First-principles data

r2SCAN+rVV10 with HSE06 band edges gives a Ti-for-In substitution (Ti<sub>In</sub>) in indium phosphide (in the growth that favours it most, with chemical potentials relative to the elements of -2.6 eV for Ti and -0.62 eV for In) (remark: not checked against measurements) a formation energy with Fermi level at valence band top (charge +1) of 1.00 eV, a formation energy with Fermi level at valence band top (charge 0) of 1.88 eV, a formation energy with Fermi level at valence band top (charge -1) of 3.38 eV and a formation energy with Fermi level in mid gap of 1.71 eV.
r2SCAN with HSE06 band edges gives a B-for-Zr substitution (B<sub>Zr</sub>) in monoclinic zirconia (with chemical potentials relative to the elements of 0 eV for B and 0 eV for Zr) (remark: not checked against measurements) a formation energy with Fermi level at valence band top (charge +2) of 5.71 eV, a formation energy with Fermi level at valence band top (charge -1) of 8.23 eV and a formation energy with Fermi level in mid gap of 5.62 eV.